DFT results

According to RPBE on r²SCAN geometries, one impact of a neutral 25 eV Ar atom on (111)-oriented Si slab with each top Si atom singly terminated by H (incident along the normal, on a line that passes 1.72 Å from H 1.5 Å above the top and 1.72 Å from Si at the top, slab at 0 K) (remark: not checked against measurements; a longer run might end differently; one trajectory, not a mean) has a residual energy change of the relaxed slab with the Ar and everything it emitted, at rest, versus the pristine slab and the isolated projectile of 6.93 eV.